DFT results

Compound  Space group  Case  Method  Result
SrAuO2  R-3m  -  r²SCAN+D3(BJ)-ATM  DOS near E<sub>F</sub> (about ±0.4 eV) 1.136 states/eV per atom
Hf<sub>2</sub>ZrAu<sub>3</sub>Ag<sub>3</sub>Zn<sub>3</sub>  Imm2  -  optPBE-vdW  DOS near E<sub>F</sub> (about ±0.4 eV) 0.424 states/eV per atom; ΔH<sub>mix</sub> relative to HfAuAgZn (F-43m) and ZrAuAgZn (F-43m) -0.485 meV/atom
HfNbTa<sub>2</sub>Ge<sub>2</sub>  Cmcm  -  HSE  DOS near E<sub>F</sub> (about ±0.4 eV) 0.317 states/eV per atom
Mg4NiRh  P2/m  -  HISS  DOS near E<sub>F</sub> (about ±0.4 eV) 0.274 states/eV per atom; maximum zone-centre vibrational frequency of the computational cell 336.6 cm⁻¹
Ru4Zr3Ge  Im-3m  -  rev-vdW-DF2  DOS near E<sub>F</sub> (about ±0.4 eV) 0.244 states/eV per atom; ΔH<sub>mix</sub> relative to RuGe (Pm-3m) and RuZr (Pm-3m) -63.90 meV/atom
Cu<sub>2</sub>AuSbSe<sub>4</sub>  I-42m  -  r²SCAN  DOS near E<sub>F</sub> (about ±0.4 eV) 0.309 states/eV per atom; maximum zone-centre vibrational frequency of the computational cell 210.2 cm⁻¹
ScSnO<sub>2</sub>  C2/m  -  r²SCAN  DOS near E<sub>F</sub> (about ±0.4 eV) 0.112 states/eV per atom
ordered Nb<sub>2</sub>Mo<sub>0.5</sub>W<sub>0.5</sub>CN<sub>2</sub>  Cm  -  HSE  DOS near E<sub>F</sub> (about ±0.4 eV) 0.112 states/eV per atom; polycrystalline shear modulus in the Voigt-Reuss-Hill approximation 251.3 GPa; Hill-averaged Young's modulus 610.9 GPa; maximum zone-centre vibrational frequency of the computational cell 678.9 cm⁻¹; ΔH<sub>mix</sub> relative to Nb<sub>2</sub>WCN<sub>2</sub> (Amm2) and Nb<sub>2</sub>MoCN<sub>2</sub> (Amm2) -1.543 meV/atom; Voigt-Reuss-Hill Poisson ratio ν<sub>VRH</sub> 0.215
Ni<sub>3</sub>PdZn<sub>4</sub>As<sub>4</sub>  P-43m  -  HSE  DOS near E<sub>F</sub> (about ±0.4 eV) 0.287 states/eV per atom; maximum zone-centre vibrational frequency of the computational cell 230.9 cm⁻¹; ΔH<sub>mix</sub> relative to NiZnAs (F-43m) and PdZnAs (F-43m) -1.294 meV/atom
Ga5Sb3N6As2  P3m1  -  GGA-PBEsol  DOS near E<sub>F</sub> (about ±0.4 eV) 0.264 states/eV per atom
MgWRh<sub>2</sub>  Cmmm  -  optB88-vdW  DOS near E<sub>F</sub> (about ±0.4 eV) 0.610 states/eV per atom
In<sub>3</sub>NAs<sub>2</sub>  P3m1  in the In<sub>3</sub>NP<sub>2</sub> lattice  HSE  DOS near E<sub>F</sub> (about ±0.4 eV) 0.056 states/eV per atom
HgSiTe  P3m1  -  HSE  DOS near E<sub>F</sub> (about ±0.4 eV) 0.295 states/eV per atom
Cs2RuBr2Cl4  I4/mmm  -  vdW-DF2  DOS near E<sub>F</sub> (about ±0.4 eV) 0.466 states/eV per atom; near-E<sub>F</sub> spin polarization -92.35 %; maximum zone-centre vibrational frequency of the computational cell 277.7 cm⁻¹; maximum site-projected spin moment 1.440 μ_B
chromium gallium carbide (Cr<sub>2</sub>GaC)  C2/m  -  HSE  DOS near E<sub>F</sub> (about ±0.4 eV) 0.210 states/eV per atom; near-E<sub>F</sub> spin polarization 28.94 %; maximum site-projected spin moment 2.805 μ_B
ordered TiAsTe<sub>0.75</sub>Se<sub>0.25</sub>  C2  -  r²SCAN  DOS near E<sub>F</sub> (about ±0.4 eV) 0.214 states/eV per atom; maximum zone-centre vibrational frequency of the computational cell 299.8 cm⁻¹; ΔH<sub>mix</sub> relative to TiAsTe (Immm) and TiAsSe (Immm) 12.81 meV/atom